r2SCAN predicts that C_O with added F near the a-Al<sub>2</sub>O<sub>3</sub>/a-InGaZnO<sub>4</sub> interface (depth in a-InGaZnO<sub>4</sub> = 6.3 Å, relative to interface 2) (remark: one site in one model; includes a wider rearrangement of the stack; an unsure charge correction; not checked against measurements) has a fluorine binding energy (positive when bound, relative to the free atom) for a charge-conserving reaction at q = +4 of 5.77 eV, a binding energy E<sub>b</sub> referenced to an isolated F atom, positive for a bound state, for the Fermi level at the valence band maximum of amorphous InGaZnO<sub>4</sub> of 5.77 eV, a binding energy with respect to atomic F (positive = exothermic binding) at E<sub>F</sub> = E<sub>V</sub> + E<sub>g</sub>/2 of amorphous InGaZnO<sub>4</sub> of 5.95 eV and an energy gain on capture of a free F atom (positive if bound), Fermi level at the a-InGaZnO<sub>4</sub> conduction band minimum of 6.70 eV. r2SCAN predicts that oxygen-vacancy–fluorine complex near the interface of an amorphous Al<sub>2</sub>O<sub>3</sub> film on amorphous InGaZn<sub>4</sub>O<sub>7</sub> (depth in a-InGaZn<sub>4</sub>O<sub>7</sub> = 2.2 Å, relative to interface 1) (remark: one site in one model; not checked against measurements) has a fluorine binding energy (positive when bound, relative to the free atom) for a charge-conserving reaction at q = +1 of 6.25 eV and an energy gain on capture of a free F atom (positive if bound), Fermi level at the a-InGaZn<sub>4</sub>O<sub>7</sub> conduction band minimum of 5.64 eV.